DFT results

With HSE, we obtain for Ga4P2SbAs in #6 a calculated band gap E_g of 0.84 eV. When In3Se4 (phase not stated) is measured, the optical gap is 0.55 eV (approximate, self-doped n-type). Calculations on a two-dimensional structure of In3Se4 in #166 (1-layer slab) with LDA yield a calculated band gap E_g of 0.00 eV. With HSE, we obtain for the (0 1 0) surface of SrAu2SiSe4 in #23 (t_film = 19.3 Å) a calculated band gap E_g of 2.05 eV. With HSE, we obtain for the (0 1 0) surface of La2CoAg in #11 (t_film = 4.5 Å) a calculated band gap E_g of 0.00 eV.